r2SCAN+rVV10 predicts that Ag2Al2Te3S [C2] has a net magnetization of 0.00 μB per atom.
r²SCAN predicts that LaSn3NbW3O16 [No. 1] has a net magnetization of 0.00 μB per atom.
r2SCAN+rVV10 gives RaPtH3 [No. 139] a net magnetization of 0.00 μB per atom.
PBE0 gives zircon-type ZrSiO4 a net magnetization of 0.00 μB per atom.